Simulation summary

[r²SCAN+rVV10] Hg₂SiSe₄ [I-4]: Hg 5d orbital occupancy per atom = 10, VBM-referenced center of mass of the occupied Hg 5d partial DOS = -6.42 eV, Si 3p orbital occupancy per atom = 2.3, Se 4p orbital occupancy per atom = 4.7, VBM-referenced center of mass of the occupied Se 4p partial DOS = -2.44 eV
[r²SCAN+rVV10] rubidium lithium osmium bromide RbLiOsBr₆ [P312]: Rb 4p orbital occupancy per atom = 6.0, VBM-referenced center of mass of the occupied Rb 4p partial DOS = -10.55 eV, Os 5d orbital occupancy per atom = 6.3, VBM-referenced center of mass of the occupied Os 5d partial DOS = -3.26 eV, Br 4p orbital occupancy per atom = 5.4, VBM-referenced center of mass of the occupied Br 4p partial DOS = -2.72 eV
[r²SCAN+rVV10] C₁₂H₉Cl₅FeN₃P₃ [P2₁/m]: N 2p orbital occupancy per atom = 4.2, VBM-referenced center of mass of the occupied N 2p partial DOS = -4.41 eV, H 1s orbital occupancy per atom = 0.7, VBM-referenced center of mass of the occupied H 1s partial DOS = -6.86 eV, Cl 3p orbital occupancy per atom = 5.2, VBM-referenced center of mass of the occupied Cl 3p partial DOS = -4.48 eV
[DFT-r2SCAN] lanthanum rhodium phosphide La₄Rh₇P₆ [Im-3m]: La 5d orbital occupancy per atom = 2.2, occupied La 5d band center relative to the Fermi level = -3.61 eV, La 4f orbital occupancy per atom = 0.2, occupied La 4f band center relative to the Fermi level = -2.83 eV, Rh 4d orbital occupancy per atom = 8.2, occupied Rh 4d band center relative to the Fermi level = -3.05 eV
[DFT-r2SCAN] HfZr2Sn4Sb2 [C2]: Sn 5p orbital occupancy per atom = 2.6, occupied Sn 5p band center relative to the Fermi level = -3.47 eV, Sb 5s orbital occupancy per atom = 1.6, occupied Sb 5s band center relative to the Fermi level = -9.82 eV, Sb 5p orbital occupancy per atom = 3.3, occupied Sb 5p band center relative to the Fermi level = -3.74 eV
[DFT-r2SCAN] zavaritskite (bismuth oxyfluoride): F 2p orbital occupancy per atom = 5.7, VBM-referenced center of mass of the occupied F 2p partial DOS = -2.50 eV
[DFT-r2SCAN] FrRhS₂O₈ [P-1]: Rh 4d orbital occupancy per atom = 7.3, VBM-referenced center of mass of the occupied Rh 4d partial DOS = -2.05 eV, S 3p orbital occupancy per atom = 1.2, VBM-referenced center of mass of the occupied S 3p partial DOS = -7.41 eV, O 2p orbital occupancy per atom = 4.9, VBM-referenced center of mass of the occupied O 2p partial DOS = -4.25 eV
[DFT-r2SCAN] La-Ag-Ga compound LaAg₅Ga₂ [Immm]: Ga 4s orbital occupancy per atom = 1.4, occupied Ga 4s band center relative to the Fermi level = -6.60 eV, Ga 4p orbital occupancy per atom = 2.6, occupied Ga 4p band center relative to the Fermi level = -2.60 eV
[DFT-r2SCAN] La-Y-Cu compound LaYCu₂ [Amm2]: La 5d orbital occupancy per atom = 2.5, occupied La 5d band center relative to the Fermi level = -1.87 eV, La 4f orbital occupancy per atom = 0.2, occupied La 4f band center relative to the Fermi level = -1.56 eV, Y 4d orbital occupancy per atom = 2.0, occupied Y 4d band center relative to the Fermi level = -1.72 eV
[DFT-r2SCAN] lanthanum gold silicide La₂AuSi [P2₁/m]: Si 3p orbital occupancy per atom = 3.1, occupied Si 3p band center relative to the Fermi level = -1.83 eV
[DFT-r2SCAN] Mn-Rh-Ir compound MnRhIr₂ [P4/mmm]: Mn 3d orbital occupancy per atom = 5.6, occupied Mn 3d band center relative to the Fermi level = -2.79 eV, Rh 4d orbital occupancy per atom = 8.2, occupied Rh 4d band center relative to the Fermi level = -3.05 eV, Ir 5d orbital occupancy per atom = 7.9, occupied Ir 5d band center relative to the Fermi level = -3.35 eV
[r²SCAN+U+rVV10] potassium cadmium vanadium chloride KCdVCl₆ [Cc]: K 3p orbital occupancy per atom = 6.0, VBM-referenced center of mass of the occupied K 3p partial DOS = -11.85 eV, Cd 4d orbital occupancy per atom = 10, VBM-referenced center of mass of the occupied Cd 4d partial DOS = -7.07 eV, V 3d orbital occupancy per atom = 3.3, VBM-referenced center of mass of the occupied V 3d partial DOS = -1.74 eV
[DFT-r2SCAN] Zr-Fe-Al compound ZrFeAl₃ [Pnma]: Zr 4d orbital occupancy per atom = 3.1, occupied Zr 4d band center relative to the Fermi level = -1.99 eV, Fe 3d orbital occupancy per atom = 7.0, occupied Fe 3d band center relative to the Fermi level = -2.16 eV, Al 3p orbital occupancy per atom = 2.3, occupied Al 3p band center relative to the Fermi level = -3.49 eV
[r²SCAN+rVV10] rubidium lead neptunium telluride Rb₃Pb₂NpTe₆ [C2/m]: Rb 4p orbital occupancy per atom = 6.0, occupied Rb 4p band center relative to the Fermi level = -11.05 eV, Pb 6s orbital occupancy per atom = 1.9, occupied Pb 6s band center relative to the Fermi level = -7.16 eV, Pb 6p orbital occupancy per atom = 1.8, Np 6d orbital occupancy per atom = 2.3
[DFT-r2SCAN] francium gold hydride FrAuH₃ [I4/mmm]: Au 5d orbital occupancy per atom = 9.6, VBM-referenced center of mass of the occupied Au 5d partial DOS = -2.57 eV, H 1s orbital occupancy per atom = 1.3, VBM-referenced center of mass of the occupied H 1s partial DOS = -2.33 eV
[r²SCAN+rVV10] VSe2 [P21/m]: V 3d orbital occupancy per atom = 3.8, occupied V 3d band center relative to the Fermi level = -2.41 eV, Se 4p orbital occupancy per atom = 4.4, occupied Se 4p band center relative to the Fermi level = -3.16 eV
[DFT-r2SCAN] Bi₂Ni₄ZrHf₂Sb₂ [I-42m]: Hf 5d orbital occupancy per atom = 3.2, VBM-referenced center of mass of the occupied Hf 5d partial DOS = -2.62 eV, Zr 4d orbital occupancy per atom = 3.2, VBM-referenced center of mass of the occupied Zr 4d partial DOS = -2.24 eV, Ni 3d orbital occupancy per atom = 8.9, VBM-referenced center of mass of the occupied Ni 3d partial DOS = -2.10 eV
[DFT-r2SCAN] Sc-Ir-Ga compound ScIr₂Ga₇ [I4/mmm]: Sc 3d orbital occupancy per atom = 2.1, occupied Sc 3d band center relative to the Fermi level = -2.25 eV, Ir 5d orbital occupancy per atom = 8.1, occupied Ir 5d band center relative to the Fermi level = -3.00 eV, Ga 4s orbital occupancy per atom = 1.1, occupied Ga 4s band center relative to the Fermi level = -6.70 eV
[r²SCAN+rVV10] C2H4Cl2HgN4 [P21/c]: Hg 5d orbital occupancy per atom = 9.9, VBM-referenced center of mass of the occupied Hg 5d partial DOS = -5.19 eV, C 2p orbital occupancy per atom = 2.8, VBM-referenced center of mass of the occupied C 2p partial DOS = -4.66 eV, N 2p orbital occupancy per atom = 3.3, VBM-referenced center of mass of the occupied N 2p partial DOS = -4.63 eV
[r²SCAN+U] NiSbF₅ [P-1]: F 2p orbital occupancy per atom = 5.6, VBM-referenced center of mass of the occupied F 2p partial DOS = -3.45 eV
[DFT-r2SCAN] Cm₂B₄O₉ [P-1]: O 2p orbital occupancy per atom = 4.9, VBM-referenced center of mass of the occupied O 2p partial DOS = -3.61 eV
[r²SCAN+rVV10] ZrBrCl₂ [Amm2]: Zr 4d orbital occupancy per atom = 2.5, VBM-referenced center of mass of the occupied Zr 4d partial DOS = -4.33 eV, Br 4p orbital occupancy per atom = 5.3, VBM-referenced center of mass of the occupied Br 4p partial DOS = -4.81 eV, Cl 3p orbital occupancy per atom = 5.4, VBM-referenced center of mass of the occupied Cl 3p partial DOS = -5.36 eV
[r²SCAN+U] sodium iron oxide Na₃Fe₅O₉ [C2/c]: Fe 3d orbital occupancy per atom = 5.7, VBM-referenced center of mass of the occupied Fe 3d partial DOS = -5.15 eV, O 2p orbital occupancy per atom = 5.2, VBM-referenced center of mass of the occupied O 2p partial DOS = -2.55 eV
[r²SCAN+rVV10] C₆H₃N₅ [P2₁/c]: C 2p orbital occupancy per atom = 2.7, VBM-referenced center of mass of the occupied C 2p partial DOS = -4.95 eV, H 1s orbital occupancy per atom = 0.7, VBM-referenced center of mass of the occupied H 1s partial DOS = -5.67 eV, N 2p orbital occupancy per atom = 3.2, VBM-referenced center of mass of the occupied N 2p partial DOS = -3.82 eV